Computed values

crystal  symmetry  case  theory  remark  result  measured
MgTaB4  Immm, #71  -  r2SCAN  -  volume 9.2 Å^3/atom  -
CsCrSnSe4  Pm, #6  -  HSE06  -  computed minimum direct energy gap 1.51 eV; computed band-gap energy (incl. SOC) 1.02 eV  -
Ag3UCl8  C222, #21  -  r2SCAN+U  -  magnetization M 0.00 μB/atom  -
Rh8Zn  I4/mmm, #139  -  r2SCAN  -  distance between nearest rhodium atoms 2.68 Å; Rh–Zn nearest-neighbor distance 2.70 Å  -
CaIn2Bi5  I4/mmm  -  r2SCAN+rVV10  -  imaginary dielectric function ε2 (interband only) at 0.5 eV 122; imaginary dielectric function ε2 (interband only) at 0.75 eV 70; imaginary dielectric function ε2 (interband only) at 1 eV 50; imaginary dielectric function ε2 (interband only) at 1.25 eV 45; imaginary dielectric function ε2 (interband only) at 1.5 eV 38; imaginary dielectric function ε2 (interband only) at 2 eV 20  -
SrTmSi4N7  P63mc, #186  -  r2SCAN shifted to the HSE06 gap  4f levels left out  energy at which direct absorption first reaches 1 per micrometre 4.74 eV; computed offset of the absorption onset above the band gap 0.44 eV; energy at which direct absorption first reaches 10 per micrometre 5.39 eV; direct optical absorption coefficient α at λ = 589 nm 0.00 per μm; η_max of an ideal 0.5 μm thick solar cell (direct transitions only) 0.0 %  -
HfPd4Zn2Ga  P4/mmm, #123  -  r2SCAN  -  mean net atomic charge of Hf from Bader analysis 1.80 e; mean net atomic charge of Pd from Bader analysis -0.75 e; mean net atomic charge of Zn from Bader analysis 0.33 e; mean net atomic charge of Ga from Bader analysis 0.56 e  -
Ca2N2Se  P-1  -  r2SCAN  -  volume 18.5 Å^3/atom  -
Cu2MnTi3Se8  R-3m  -  r2SCAN  -  plasma frequency 1.68 eV; RMS Fermi velocity 2.88 ×10⁵ m/s; interconnect figure of merit ρλ 52.8 ×10⁻¹⁶ Ω m²; minimum plasma frequency 1.60 eV; Drude plasma energy (maximum over directions) 1.84 eV; product of resistivity and electron mean free path along the most favourable axis 46.2 ×10⁻¹⁶ Ω m²  -
PtAu8  I4/mmm  -  r2SCAN  -  bulk elastic modulus 166 GPa  -
Ba2TmAg5S6  C2/m, #12  -  r2SCAN  -  volume 23.1 Å^3/atom  -
Sc3PdAl2  P4/mmm, #123  -  r2SCAN  -  imaginary dielectric function ε2 (interband only) at 0.5 eV 20; imaginary dielectric function ε2 (interband only) at 0.75 eV 37; imaginary dielectric function ε2 (interband only) at 1 eV 32; imaginary dielectric function ε2 (interband only) at 1.25 eV 31; imaginary dielectric function ε2 (interband only) at 1.5 eV 28; imaginary dielectric function ε2 (interband only) at 2 eV 22  -
La3Mg4Ga4  Immm, #71  -  r2SCAN  metallic, and in good metals electrons carry most of the heat  Pugh's ductility index (B/G) 1.31; longitudinal sound velocity 4.76 km s⁻¹; sound velocity vT (shear mode) 2.93 km s⁻¹; average acoustic velocity 3.23 km s⁻¹; ΘD 333 K; κL,min 0.71 W/m-K  -
NaMn2Mo2O10H3  C2/m, #12  -  r2SCAN+U  -  b-axis hole effective mass 1.8 m_e; hole effective mass at 6° from the normal to the bc plane 28 m_e  -
Eu3SiO6  Cmc21  151Eu Mössbauer spectrum  r2SCAN  -  average Mössbauer isomer shift (IS) referenced to EuF3 -3.0 mm/s  -
YZnAsS  R-3m, #166  -  r2SCAN  -  computed minimum direct energy gap 0.57 eV  -
HgS  I-43m, #217  -  r2SCAN+rVV10  -  computed bandgap energy 0.41 eV  HgS (red HgS, P3121): band gap = 2.1 eV
Zr3Bi2Sb  Cmcm  -  r2SCAN+rVV10  metallic, and in good metals electrons carry most of the heat  Pugh's ductility index (B/G) 1.64; longitudinal sound velocity 4.38 km s⁻¹; sound velocity vT (shear mode) 2.54 km s⁻¹; average acoustic velocity 2.82 km s⁻¹; ΘD 289 K; κL,min 0.62 W/m-K  -
AgInCr4Te8  F-43m  -  r2SCAN+rVV10  -  computed band-gap energy (incl. SOC) 0.00 eV  -
Zr2SnSb2  P4/mbm, #127  -  r2SCAN  -  reflection dip wavelength λ_dip 540 nm; minimum reflectance of the dip 46 %  -
Na2Cu2MnS4  C2/m  -  r2SCAN  -  magnetization M 0.00 μB/atom  -
Y4NiAl  P21/m, #11  -  r2SCAN  -  principal EFG component Vzz at the Ni site 5.87 ×10²¹ V/m²; EFG asymmetry parameter η at the Ni site 0.72; Ni quadrupolar coupling constant CQ (absolute value) 23.0 MHz; Ni NQR frequency ν_NQR (highest line) 12.4 MHz; principal EFG component Vzz at the Al site 0.98 ×10²¹ V/m²; EFG asymmetry parameter η at the Al site 0.74  -
Y2MnAl3  P63/mmc, #194  -  r2SCAN  -  Y 4d PDOS per atom integrated over occupied states 2.2; EF-referenced center of mass of the occupied Y 4d partial DOS -1.90 eV; Mn 3d PDOS per atom integrated over occupied states 5.5; EF-referenced center of mass of the occupied Mn 3d partial DOS -3.13 eV; Al 3p PDOS per atom integrated over occupied states 2.4; EF-referenced center of mass of the occupied Al 3p partial DOS -2.82 eV  -
BaPdBi3  Pmn21  -  r2SCAN+rVV10  -  ρλ product along the least favorable axis 26.0 ×10⁻¹⁶ Ω m²  -
La2ZrIr4Ge3  P-4m2  -  r2SCAN  -  L* (CIELAB colour) 72; CIELAB a* (+ red, − green) -1; b* value -2; CIELAB chroma C* 2  -
LiSiTe2  P-1, #2  -  r2SCAN+rVV10  -  E_above_hull 0.0 meV atom⁻¹; E_coh 3.38 eV/atom; D_calc 4.39 g cm⁻³; DFT+SOC formation energy -0.514 eV/atom  -
SrLaGaO4  Cmcm, #63  -  r2SCAN  -  mean Sr Bader volume 15.7 Å³; mean La Bader volume 18.2 Å³; mean Ga Bader volume 6.7 Å³; mean O Bader volume 13.2 Å³  -
Ce2CoRu  Pmmn, #59  -  r2SCAN  -  Ru 4d PDOS per atom integrated over occupied states 7.2; EF-referenced center of mass of the occupied Ru 4d partial DOS -2.67 eV  -
ScZn11Ge  C2/m, #12  -  r2SCAN  -  distance between nearest zinc atoms 2.51 Å; Zn–Ge nearest-neighbor distance 2.59 Å; Sc–Zn nearest-neighbor distance 3.07 Å  -
Cu2MgGeTe4  I-42m  -  r2SCAN+SOC  -  SO split-off energy 0.51 eV; hole-band spin splitting 2 meV; coefficient α of the SOC-induced valence-band spin splitting 0.19 eV Å; SOC-induced conduction-band spin splitting 13 meV; spin-splitting strength α in the conduction band 0.45 eV Å  -
Co5CrO12  P-1, #2  -  r2SCAN+U+rVV10  -  E_f -0.97 eV/atom  -
Y2Cu2Ga3  C2/m, #12  -  r2SCAN  -  Y 4d PDOS per atom integrated over occupied states 2.1; EF-referenced center of mass of the occupied Y 4d partial DOS -2.05 eV; Cu 3d PDOS per atom integrated over occupied states 9.7; EF-referenced center of mass of the occupied Cu 3d partial DOS -3.35 eV; Ga 4s PDOS per atom integrated over occupied states 1.1; EF-referenced center of mass of the occupied Ga 4s partial DOS -6.73 eV  -